First-principles data

formula	symmetry	system	functional	remark	zero phonon line (electron capture at charge +1) [eV]	relaxation energy (electron capture at charge +1) [eV]	mean phonon energy (electron capture at charge +1) [meV]	lower bound on the Huang Rhys factor (electron capture at charge +1)	classical barrier to nonradiative capture (electron capture at charge +1) [eV]	emission width at 300 K (electron capture at charge +1) [eV]
Al7BN8	Cm	Gd incorporated on the B sublattice, ordered alloy	r²SCAN with HSE06 band edges + a polaron self-interaction correction	the carriers may be the host's own	4.90	0.63	81	7.7	7.23	0.56